[AM05] hexagonal TiAl (space group P6̄m2, #187): mean density of states in a window of roughly ±0.2 eV centred on EF = 1.239 states/eV per atom, average electron speed at the Fermi level = 2.980 10⁵ m/s
[PW91] MnFeTe₂, 2D sheet, in-plane uniaxial ε = +2%, ⊥ shortest lattice translation: mean density of states in a window of roughly ±0.2 eV centred on EF = 0.598 states/eV per atom, spin polarization ratio near the Fermi energy = 52.37 %, largest single-site spin moment (m_max) = 2.082 Bohr magnetons
[LDA] TaSSe, 2D sheet, with the lattice vectors of MoSSe: mean density of states in a window of roughly ±0.2 eV centred on EF = 0.888 states/eV per atom
[LDA] orthorhombic SiC (space group Ama2, #40): mean density of states in a window of roughly ±0.2 eV centred on EF = 0.167 states/eV per atom
[GGA-PBE] hexagonal close-packed Tl: mean density of states in a window of roughly ±0.2 eV centred on EF = 0.449 states/eV per atom, average electron speed at the Fermi level = 10.53 10⁵ m/s
[GGA-PBEsol] SrFeNS2 (space group P4/mmm): mean density of states in a window of roughly ±0.2 eV centred on EF = 0.795 states/eV per atom, spin polarization ratio near the Fermi energy = -55.33 %, largest single-site spin moment (m_max) = 1.541 Bohr magnetons
[GGA-PBEsol] BiPFe2O6 (space group R3m), spins ferromagnetic: mean density of states in a window of roughly ±0.2 eV centred on EF = 0.359 states/eV per atom, spin polarization ratio near the Fermi energy = -99.25 %, largest single-site spin moment (m_max) = 3.442 Bohr magnetons
[r²SCAN] SrHfSe₆, 2D sheet: mean density of states in a window of roughly ±0.2 eV centred on EF = 0.301 states/eV per atom